First-principles data

Task: estimate the HSE06 result for Ga on Si's site next to Ga on Si's site in 4H-SiC (P63mc) (4H polytype, charge -1, spin 1/2, on the hexagonal site of Si and the hexagonal site of Si, about Cs symmetry).
Answer: combined contribution of all carbon atoms to the net spin magnetisation 0.91 electrons, combined contribution of all gallium atoms to the net spin magnetisation 0.06 electrons and combined contribution of all silicon atoms to the net spin magnetisation 0.03 electrons